Computed values

baddeleyite-type niobium(V) oxynitride (space group #14)
functional: an optimally tuned hybrid (PBE-based)
optimally tuned short-range exact-exchange fraction: 11.6 %
quadratic spread of the Wannier function used to tune the functional: 2.04 Å²